Simulation summary

Hf7AlC2N2 (Pmm2), +1.5% biaxial strain in the (001) plane by PET-OMAD-S (machine-learned potential) -> cell volume per atom 15.4 Å3/atom
Nb5Pb (Cmmm), +0.5% biaxial strain in the (010) plane by DFT-HSE06 -> cell volume per atom 18.7 Å3/atom